Within PBE0-D3(BJ), the gas-phase reaction InCl2(NHiPr) → InHCl2 + HN=CMe2 (remark: not checked against measurements) is found to have a HTS − H_reactants at 298 K, single step of 130.1 kJ/mol and a single-step entropy of the transition state relative to the reactants at 298 K and 1 bar of -12 J/(mol K).
An O atom (bonded to 4 In; 2.74 Å from the defect) at an O vacancy (charge 0; the missing O was bonded to 4 In; nearest metals In at 1.6 Å, In at 2.0 Å, In at 2.2 Å, In at 2.6 Å and Ga at 3.7 Å) in amorphous oxide with a metal composition of In:Ga:Zn = 4:1:1 was studied in LAK on r²SCAN geometries (remark: such values missed their lab check; a learned potential made the glass; it may ionize in a larger cell; the sign means little, as η is near 1), where its oxygen-17 quadrupolar coupling C_Q equals 3.16 MHz.
orthorhombic Li2Tl in Cmcm (geometry optimized at the r²SCAN level, axis convention a < c < b) was studied in HSE06 + Boltzmann transport with a constant mean free path (remark: the same calculation in r2SCAN missed its lab check), where its ordinary Hall coefficient R0 at 295 K in a weak field parallel to a (negative for electron-like carriers) equals 2.73 ×10⁻¹⁰ m³/C, its ordinary low-field Hall coefficient RH for B ∥ b at 295 K (negative for electrons) equals 1.83 ×10⁻¹⁰ m³/C, its weak-field ordinary Hall constant at 295 K for a c-axis field (positive if hole-like) equals 0.915 ×10⁻¹⁰ m³/C and its direction-averaged ordinary low-field Hall coefficient RH at 295 K (negative for electrons) equals 1.82 ×10⁻¹⁰ m³/C.
the loss of one H atom from adsorbed TiHNF to the N/Ti-terminated TiN(100) surface, leaving TiNF* and H* was studied in harmonic transition-state theory on optB88-vdW//rev-vdW-DF2 (remark: the same calculation in rev-vdW-DF2 missed its lab check on barriers), where its base-10 logarithm of the forward reaction rate constant in s⁻¹ at 200 °C equals -4.6, its base-10 logarithm of the forward reaction rate constant in s⁻¹ at 300 °C equals -1.5, its base-10 logarithm of the forward reaction rate constant in s⁻¹ at 400 °C equals 0.7 and its log₁₀(k_−1/s⁻¹), reverse step, per site with θ = 1 for each reacting adsorbate, T = 300 °C equals 7.9.
Within HSE06, orthorhombic Y3Rh3Ga8 in Immm (crystal structure from r²SCAN, cell edges a, b, c in order of increasing length) is found to have a (ρ₀λ)_a, constant mean free path of 17.1 ×10⁻¹⁶ Ω m², a ρλ along the b axis at constant λ of 17.6 ×10⁻¹⁶ Ω m², a resistivity–mean free path product for transport along c, constant-λ approximation of 33.1 ×10⁻¹⁶ Ω m² and a resistivity-mean free path product ρλ in the constant-λ approximation (from the orientationally averaged conductivity) of 20.6 ×10⁻¹⁶ Ω m².
the EI fragmentation Co(CO)2(NO)(PH3) + e⁻ → [NO]⁺ + Co(CO)2(PH3) + 2e⁻ (gas phase) was studied in B2GP-PLYP-D3(BJ)//ωB97X-D3(BJ) (remark: not checked against measurements; spin-contaminated), where its thermochemical reaction threshold ΔE(0 K) equals 11.29 eV.
Within PBEsol, the (5 -1 1) surface plane of cubic NiAl in Pm-3m (unreconstructed, vicinal to Al-ended (100), third lowest-energy edge termination in PBEsol at midway chemical potentials, whose least coordinated atom is Al with 4 neighbours, with 1 more Al atom per period than the crystal and its terraces would have) (remark: not checked against measurements) is found to have a workfunction of 4.21 eV.
Within optB86b-vdW, an antiparallel bilayer of HfS2 in AbC AcB stacking (at +4% biaxial strain, sites lettered from the bottom, anions in capitals) (remark: not checked against measurements) is found to have a valence band maximum with respect to the top-surface vacuum level of -6.632 eV and a CB edge position vs. top vacuum level of -5.161 eV.
the aqueous cleavage of the Si-O bond of Si(OPO(OH)2)(OSiH3)2-OSiH3 (a cluster model of SiO2) by HF with H3O⁺ (reactants plus 3 explicit H2O, preformed etchant complex conc. 1 M, associative mechanism) was studied in PBE0-D3(BJ)/SMD//B3LYP-D4 (remark: this method missed its lab check), where its effective activation Gibbs energy at 25 °C (maximum rise above the lowest preceding minimum, reactants included) equals 47.3 kJ/mol and its log10 of the Eyring rate constant per bond (s⁻¹) at 25 °C and 1 M preassociated etchant equals 4.5.
Cleavage along the (0001) plane of hexagonal MoP in P-6m2 (WC-type, cleaved between atomic layers 1.59 Å apart to give P- and Mo-terminated surfaces) was studied in RPBE on rescaled r²SCAN geometries (remark: not checked against measurements), where its relaxed work of separation W_sep in the 1×1 surface cell (both surfaces combined) equals 5.13 J/m², its unrelaxed work of separation (both surfaces combined) equals 5.51 J/m² and its maximum traction under rigid separation (estimated at the r2SCAN peak-traction opening) equals 43.4 GPa.
Within r²SCAN+rVV10, polar Pca2₁ HfO2 with cation-site fractions of 3.12% La and 3.12% Nb (mechanically free, single SQS configuration Hf30LaNbO64, uniform polarization flip, spacer layers turn polar and polar layers turn into spacers) (remark: this method missed its lab check; another path to the same state is lower; real films switch at far lower fields) is found to have an intrinsic Ec from the steepest slope of the path (forward) of 14.5 MV/cm and an intrinsic coercive field for backward switching, from the steepest slope of the energy path of 15.3 MV/cm.
Within HSE06-D3(BJ)//r²SCAN+rVV10, the reaction Al* + 3 F* + HNMe2(g) → Al vacancy + AlF2(NMe2)(g) + HF(g) at a top Al atom (originally bonded to 3 O and 3 F) on fluorinated α-Al2O3(0001) with 15.3×10¹⁴ F/cm² (surface area of 1.37 nm² per cell) (remark: r2SCAN+rVV10 missed its lab check on which materials etch) is found to have a ΔE_rxn per atom removed (overall reaction) of 5.43 eV.
A surface Ru atom (bonded to 6 Al and 4 Ru, and to 2 C of the adsorbate; 0.2 Å above the adsorbate-free surface's top heavy atom) beside intact adsorbed tricarbonyl(1,3-cyclohexadiene)ruthenium on bare RuAl(110) (coverage 1.00 per nm²) was studied in PBEsol ΔSCF on r²SCAN+rVV10 geometries (remark: its lab check passed, but had no case like this), where its Ru 3d5/2 relative binding energy (substrate line set to zero) equals 0.56 eV.
the gas-phase dissociative electron attachment e⁻ + Ta(OMe)2 → Ta(OMe)⁻ + OCH3 was studied in ωB97M-V//ωB97X-D3(BJ) (remark: not checked against measurements; a ground state's spin is unsure), where its thermochemical reaction threshold ΔE(0 K) equals 5.14 eV.
Within scalar-relativistic r²SCAN, the isolated neutral Ge–Hg diatomic system (energetically most favorable electronic state identified) is found to have a HOMO energy at 2.4 Å of -4.63 eV.
Within PBEsol, CrB-type ScSi in Cmcm (remark: not checked against measurements) is found to have a SF, summed over both spins of 21.1 Å⁻², an average Fermi velocity of 4.60 ×10⁵ m/s and a density of states at the Fermi level of 0.528 states/(eV atom).
a homoepitaxial Ru adatom on Ru(0001) under 1.5% biaxial tensile strain was studied in r²SCAN+rVV10, where its adatom–Ru bond length (shortest) at the lowest-barrier diffusion transition state equals 2.37 Å, its Δz from the clean surface's topmost atom, at the saddle point of the hop with the lowest activation energy equals 1.82 Å, its net Bader charge at the saddle point of the lowest-energy hopping path equals 0.01 e and its abs(ms) of the adatom from Hirshfeld partitioning, saddle point of the lowest-barrier hop equals 1.88 μB.
Within ωB97X-D3(BJ), the gas-phase reaction Si(OCH3)3(CH2CH2CH3) + HOSiH2OSiH2OH → Si(OCH3)2(CH2CH2CH3)(OSiH2OSiH2OH) + CH3OH (second reactant: a molecular model of a pair of neighbouring silanols; surface modeled: silica) is found to have a H-O Mayer bond order (longer reacting bond in the second reactant) of 0.93.
Within transition-state theory on optB88-vdW//r²SCAN+rVV10, HfCl4 adsorbed on a full inhibitor layer of trimethoxy(propyl)silane (bound by Si(nPr)(OMe)3 + H* → SiC5H13O2* + CH4O; 2.3 per nm²), less one molecule per cell, on hydroxylated m-ZrO2(-111) surface (4.5 bridging OH/nm²) (cell footprint 1.33 nm², gas pressure set to 10 Pa) (remark: not checked against measurements; with estimated vibrations) is found to have a base-10 logarithm of the equilibrium fractional coverage of the intact adsorbate at 250 °C, without reactions of 0.0.
adsorbed Al(C2H5)3Cl on Al-terminated Al3Ti(110) was studied in optB88-vdW//rev-vdW-DF2 (remark: the same calculation in rev-vdW-DF2 missed its lab check), where its reaction energy to form it from solid aluminum and gaseous CH4, HCl and H2 equals 1.54 eV.
Cu on Zn's site in wurtzite ZnO in P63mc (charge 0, spin 1/2, about Cs symmetry, nucleus: Zn with 4 O at 1.96 to 1.99 Å, 3.17 Å from the atom with the most spin, mean of 2 alike) was studied in r²SCAN on HSE06 geometries (remark: its structure isn't quite that of the measured centre), where its zinc-67 nuclear quadrupole coupling constant (NQCC) equals -4.18 MHz and its atomic spin population (Voronoi partitioning) equals 0.003 electrons.
the gas-phase reaction Mo(NMe2)4 + H2O → Mo(NMe2)3(OH) + HNMe2 was studied in CCSD(T)//PBE0-D3(BJ) (remark: not checked against measurements), where its 298 K reaction enthalpy equals 2.8 kJ/mol.
Within optB88-vdW//rev-vdW-DF2, the (10-10) surface of hexagonal TaSi2 in P6422 (outer planes as cut: Si/Si2/Ta/Si2 at depths of 0.0/0.7/1.3/2.0 Å) (remark: not checked against measurements) is found to have a surface energy γ (at mid-range chemical potentials) of 2.21 J/m².
Within HSE06, O vacancy with 2 added H atoms near the amorphous SiO2/amorphous InGaZnO4 interface (d_int = 6.4 Å (in a-InGaZnO4, from interface #1)) (remark: one site in one model; one charge is only metastable; the glass itself may hold the carrier; the passivant doesn't stay bonded at the defect; includes a wider rearrangement of the stack; an unsure charge correction; its depth differs with its charge; this method missed its lab check) is found to have a (+4/+2) charge transition level above the VBM of amorphous InGaZnO4 of 2.84 eV.
Within r²SCAN + a Boltzmann size-effect model, CsCl-type PdIn ((001) single crystal, transport along [100], fully diffuse surface scattering (p = 0)) (remark: not checked against measurements; its bulk resistivity comes from a calculation that missed its lab check) is found to have a thin-film resistivity at 295 K and 5 nm thickness of 21.1 micro-ohm cm, a thin-film resistivity at 295 K and 10 nm thickness of 15.8 micro-ohm cm and a thin-film resistivity at 295 K and 20 nm thickness of 12.9 micro-ohm cm.
Within B3LYP-D4/C-PCM with 12 explicit outer waters, [Ag(C2H8N2)(H2O)2]+ in water (roughly tetrahedral, singlet, ligand bound by 2 amine N; ligand, in any protonation state: ethylenediamine) is found to have a mean silver–amine nitrogen bond length of 2.377 Å, a ⟨r(Ag–OH2)⟩ of 2.441 Å, a number of hydrogen bonds accepted from the solute by outer-shell water molecules of 6 and a number of HOH···solute hydrogen bonds from the outer waters of 2.
Within LDA, anatase TiO2 co-doped with 1 Zn substituting for Ti and 2 interstitial H per 8 formula units (space group P1, fully optimized lattice, most stable atomic arrangement found, axes referred to ideal anatase with a ≤ b) (remark: the same calculation in r2SCAN+rVV10 missed its lab check) is found to have a polar soft-mode frequency ωSM along a of 126 cm⁻¹, a frequency of the soft mode polarized along b of 128 cm⁻¹, a soft-mode frequency (E ∥ c) of 295 cm⁻¹, a fractional soft-mode contribution to ε_ion along a of 0.16, a relative contribution of the soft mode to the lattice dielectric constant along b of 0.15 and a soft-mode dielectric strength normalised to the sum over all polar phonons (E ∥ c) of 0.28.
Within DD-r²SCAN, the As(Si)-As(Si) associate in c-Si (ground-state configuration in each charge state) (remark: the pair may not be bound) is found to have an E(+/0) - E_VBM of 0.84 eV, a ∂(ε(+1/0) − E_VBM)/∂P of -4 meV/GPa and a pressure coefficient of EC − ε(+1/0) of -13 meV/GPa.
Within ωB97M-V without VV10//ωB97X-D3(BJ), gaseous SeO2F (name: fluorodioxoselenium) (remark: not checked against measurements) is found to have an orientationally averaged static electronic polarizability of 5.77 Å3.
The mean line of the regular Al atoms inside the amorphous Al2O3 in a stack of amorphous Al2O3 on amorphous In3GaZn2O8 was studied in PBEsol on HSE06 geometries (remark: one small model of the interface; the frozen core made Al's shifts 12% off in test molecules), where its standard deviation of per-atom Al 2p shifts in the initial-state approximation equals 0.36 eV.
Within scalar-relativistic r²SCAN, an isolated pair of neutral H and As atoms (lowest electronic state found, head-on collision, by centre-of-mass energy) (remark: not checked against measurements) is found to have a minimum approach distance at an energy of 1000 eV of 0.1667 Å and a minimum approach distance at an energy of 3000 eV of 0.0858 Å.
Within r2SCAN, an O atom (bonded to 1 In, 1 Ga and 2 Zn; 2.89 Å from the defect) at an O vacancy holding one H (charge -1; as H on metal; the missing O was bonded to 1 In, 1 Ga and 2 Zn; nearest metals Zn at 2.1 Å, In at 2.3 Å, Zn at 2.3 Å, Ga at 2.5 Å and Ga at 3.4 Å) in amorphous oxide with a metal composition of In:Ga:Zn = 1:1:2 (remark: such values missed their lab check; a learned potential made the glass; metals trap two of the electrons, and in HSE06 such forms are almost never as stable as charge +1; includes a lasting rearrangement of the glass) is found to have an oxygen-17 quadrupolar coupling C_Q of 3.91 MHz and a quadrupolar asymmetry parameter ηQ of 0.33.